compound	space group	case	theory	remark	result
amorphous multicomponent oxide with In, Ga and Zn cations in a mole ratio of 2:3:1	-	Zn atom (with a share of the trapped electrons; neighbours O at 1.95, 1.96 and 2.34 Å; nearest metal In at 2.53 Å; 0.93 Å from the defect) at an O vacancy with one H 2.9 Å away (charge -1; as H on metal; the missing O was bonded to 2 In and 2 Ga; the metals nearest to the vacant site are Zn at 0.9 Å, In at 2.2 Å, In at 2.4 Å, Ga at 2.6 Å and Zn at 3.4 Å)	HSE06 on r2SCAN geometries	such values missed their lab check; a learned potential made the glass; metals trap two of the electrons, and in HSE06 such forms are almost never as stable as charge +1; the sign means little, as η is near 1	⁶⁷Zn quadrupole coupling constant (C_Q) -33.1 MHz; η (EFG) 0.95
outward diffusion of N at the Al-terminated RuAl(100) surface	-	the most weakly bound atom of an adsorbed layer of 9.8 N atoms/nm² (7 per cell), with the others left on the surface, from its most stable site up to 2.15 Å deep to that on the surface	RPBE on rescaled rev-vdW-DF2 geometries	not checked against measurements; not the effective barrier, as the route passes a lower minimum that would trap the atom	transition-state energy relative to the initial state, excluding zero-point energy 1.72 eV
wurtzite GaN	No. 186	interstitial rhodium (Rh_i), charge +1, spin 1, about C3v symmetry, nucleus: N with 4 Ga at 1.94 to 2.05 Å and 1 Rh at 2.42 Å, 2.42 Å from the atom with the most spin, mean of 3 alike	HSE06	-	local p-channel spin population (PAW-sphere projection) 0.058 electrons
missing oxygen atom near the interface of o-Hf0.5Zr0.5O2(100) on a-Al2O3	-	5.1 Å deep in the a-Al2O3 layer measured from interface 2, bonded to 3 Al	TASK	one site in one model; shallow levels aren't counted; a lower structure may be missing	lowest-energy charge state with the Fermi level at the valence-band maximum of orthorhombic Hf0.5Zr0.5O2 2 e; lowest-formation-energy charge state at the CBM of orthorhombic Hf0.5Zr0.5O2 0.00 e
amorphous In-Ga oxide (In:Ga = 1:2)	-	O atom (bonded to 3 Ga; 2.71 Å from the defect) at an O vacancy (charge 0; the missing O was bonded to 2 In and 2 Ga; nearest metals In at 1.8 Å, Ga at 2.1 Å, Ga at 2.1 Å, In at 2.6 Å and Ga at 3.3 Å)	r2SCAN	such values missed their lab check; a learned potential made the glass	oxygen-17 quadrupolar coupling C_Q 6.51 MHz; η (EFG) 0.24
glassy SrTiO3	-	reaction Sr-O + NH3 → Sr-NH2 + H-O of one molecule with one Sr-O bond, site picked for a low product: 2.61 Å bond, attacked Sr coordinated by 8 O, leaving O coordinated by 1 Ti and 3 Sr at 87°, 104°, 159° to the bond	r2SCAN on r2SCAN+rVV10 geometries	not checked against measurements; a learned potential made the glass; other bonds change too; the search is unsure in glasses with a metal	energy of the unreacted molecule adjacent to the bond vs. the isolated molecule and guest-free glass 0.47 eV
α-quartz SiO2(0001) with 9.7 F per nm², after replacing 4.2 O per nm² by 2 F each	-	1.44 nm² cell	r2SCAN+rVV10	-	energy of the highest occupied electronic state in the slab's upper half, with the vacuum level at zero -9.64 eV; CBM of the slab's upper half vs. vacuum -2.06 eV
SiFI3* dissociation to SiFI2* and I* on Mo/Si-terminated t-MoSi2(110)	-	-	RPBE//rev-vdW-DF2	it probably has a faster way to split	intrinsic activation energy of the surface step, from the adsorbed reactant 0.30 eV; apparent activation energy relative to the gas-phase reactant -1.16 eV